Calculations on an isolated neutral Tc–Re atom pair (lowest state found, impact parameter b = 0, vs. E$_{cm}$) with scalar-relativistic MP2 (remark: not checked against measurements; lacks spin-orbit coupling, which matters here; less sure, as one determinant describes the pair poorly; far from CCSD(T), as second order isn't enough) yield a closest-approach distance at 1 eV of 1.603 Å and a closest-approach distance at 3 eV of 1.571 Å.

With scalar-relativistic ωB97M-V, we obtain for an isolated neutral Ta–Hg atom pair (lowest state found, impact parameter b = 0, vs. E$_{cm}$) (remark: not checked against measurements) a closest-approach distance at 300 eV of 1.015 Å, a closest-approach distance at 1000 eV of 0.775 Å and a closest-approach distance at 3000 eV of 0.586 Å.

With scalar-relativistic ωB97M-V, we obtain for an isolated neutral Hf–Hg atom pair (lowest state found, impact parameter b = 0, vs. E$_{cm}$) (remark: not checked against measurements; lacks spin-orbit coupling, which matters here) a closest-approach distance at 1 eV of 2.348 Å, a closest-approach distance at 3 eV of 2.130 Å, a closest-approach distance at 10 eV of 1.842 Å, a closest-approach distance at 30 eV of 1.559 Å, a closest-approach distance at 100 eV of 1.258 Å and a closest-approach distance at 300 eV of 1.010 Å.

With scalar-relativistic CCSD(T), we obtain for an isolated pair of neutral Ca and V atoms (lowest electronic state found, head-on collision, by centre-of-mass energy) (remark: not checked against measurements; less sure, as one determinant describes the pair poorly) a closest-approach distance at 1 eV of 2.223 Å and a closest-approach distance at 3 eV of 1.824 Å.

Calculations on an isolated pair of neutral Ru and Pb atoms (lowest electronic state found, head-on collision, by centre-of-mass energy) with scalar-relativistic CCSD(T) (remark: not checked against measurements; lacks spin-orbit coupling, which matters here; a point of its curve is missing) yield a closest-approach distance at 10 eV of 1.753 Å.